Calculated properties

PrTiGe (P4/nmm), (100) surface, 8.0 Å film / PBEsol / electron spin polarization in an energy window around EF: 71.72 % / largest single-site spin moment (m_max): 2.308 Bohr magnetons
Zr2CrN3 (Immm, #71), (010) surface, 9.0 Å slab / r2SCAN+rVV10 (remark: doubtful) / electron spin polarization in an energy window around EF: -10.01 %
UNi4In (F-43m, #216) / r2SCAN (remark: doubtful) / electron spin polarization in an energy window around EF: 33.44 % / largest single-site spin moment (m_max): 1.550 Bohr magnetons
FeCoNi4 (Pmm2, #25), (110) surface, 4.0 Å slab / r2SCAN (remark: doubtful) / electron spin polarization in an energy window around EF: -71.65 %
Co3Si (P63/mmc, #194), Si-site Ag (Ag(Si)), substitution level 1/6 / PBEsol / electron spin polarization in an energy window around EF: -50.77 % / total magnetic moment per cell: 19.55 Bohr magnetons / largest single-site spin moment (m_max): 1.193 Bohr magnetons
Hf5Fe4Cu (P4/mmm, #123), (110) surface, 8.7 Å slab / HISS (remark: doubtful) / electron spin polarization in an energy window around EF: 5.98 %
monoclinic barium iridate (C2/m, #12) / r2SCAN (remark: doubtful: the average over energy may be far from the value at the Fermi level itself, and can even change the other way) / electron spin polarization in an energy window around EF: -37.92 %
Li3NdBi2 (P-3m1, #164), (10-10) surface, 4.0 Å slab / r2SCAN (remark: doubtful) / electron spin polarization in an energy window around EF: 35.39 %
FePt2Zn (P4/mmm), (110) surface, 3.9 Å film / HSE06 (remark: doubtful) / electron spin polarization in an energy window around EF: -26.99 %
cubic Mo4GaS8 / BLYP / electron spin polarization in an energy window around EF: -8.81 % / largest single-site spin moment (m_max): 0.164 Bohr magnetons
CuAl2O4 (copper aluminate) (Fddd, #70), Cu-site Ge (Ge(Cu)), substitution level 1/4 / r2SCAN / electron spin polarization in an energy window around EF: -78.79 % / total magnetic moment per cell: 1 Bohr magnetons / largest single-site spin moment (m_max): 0.325 Bohr magnetons
cubic perovskite strontium ferrate(IV) (Pm-3m, #221), O-site P (P(O)), substitution level 1/24 / HSE06 (remark: doubtful) / electron spin polarization in an energy window around EF: 15.23 %
CrPd9Au2 (P4/mmm, #123), Au-site In (In(Au)), substitution level 1/4 / MS-B86bl (remark: not the ground state) / electron spin polarization in an energy window around EF: 17.26 % / largest single-site spin moment (m_max): 3.129 Bohr magnetons
TiZnIn2 (P4/mmm, #123), Ti-site Mn (Mn(Ti)), Mn doping level: 25% / HSE06 / electron spin polarization in an energy window around EF: 8.81 % / total magnetic moment per cell: 5.111 Bohr magnetons / largest single-site spin moment (m_max): 4.301 Bohr magnetons
NbW2SnS8 (P3m1, #156), W-site Cr (Cr(W)) (site 2 of 2), substitution level 1/6 / rVV10 / electron spin polarization in an energy window around EF: -3.21 % / largest single-site spin moment (m_max): 0.414 Bohr magnetons
SmAgPb (P63mc, #186) / HSE06 / electron spin polarization in an energy window around EF: 78.51 % / largest single-site spin moment (m_max): 5.308 Bohr magnetons